At the PBE+D3(BJ) level, CdI2-type SiS2 (P-3m1, trigonal) shows a total energy with respect to the Ibam structure of 21.62 meV/atom.
At the r²SCAN level, ZnSiO3 (Ibam, orthorhombic) (started as C2/c) (remark: doubtful: it includes the strain energy of another functional's geometry) shows a total energy with respect to the Ibam structure of 0.010 meV/atom.
According to rigid-ion Morse (force field), akimotoite (MgSiO3) has a total energy with respect to the Ibam structure of 91.88 meV/atom.